First-principles data

* rhombohedral MgSi2 [R-3m]: DFT-r2SCAN V_zz(Mg) -0.48 ×10²¹ V/m², Mg quadrupolar asymmetry parameter η_Q 0.00, abs(C_Q) for Mg 2.31 MHz, highest nuclear quadrupole resonance frequency of magnesium 0.694 MHz, V_zz(Si) -0.92 ×10²¹ V/m², Si quadrupolar asymmetry parameter η_Q 0.00
* orthorhombic Mn2SnS4 [Cmmm]: DFT-r2SCAN spacing between the uppermost valence band and the next one of like spin 0.08 eV